Simulation summary

1. (1̄11)-oriented monoclinic HfO₂ with a hydroxylated surface holding 2.3 terminal OH, 2.3 bridged OH and 2.3 H₂O per square nanometre, N atom (in C4H13N2Si; bonded to 2 C and Si) of the adsorbed product of the step O-H* + SiH(NMe2)3 → O-SiH(NMe2)2* + HNMe2, surface concentration Γ = 0.76 nm⁻²: HSE06 ΔSCF on r2SCAN+rVV10 geometries (remark: its lab check passed, but had no case like this; the product may have lower forms) EB(N 1s) (adsorbate-free surface E_vac = 0, calibrated to one experimental line) 403.58 eV
2. α-cristobalite SiO₂(101) surface with 4.9 single silanol groups per nm², N atom (in F4H3N2W; bonded to 2 H, N and W) of the adsorbed product of the step O-WF5* + N2H4 → O-WF4(NHNH2)* + HF (earlier: WF6 binds at O-H and loses F as HF), surface concentration Γ = 0.61 nm⁻²: PBEsol ΔSCF on r2SCAN+rVV10 geometries (remark: its lab check passed, but had no case like this; the product may have lower forms) EB(N 1s) (adsorbate-free surface E_vac = 0, calibrated to one experimental line) 407.61 eV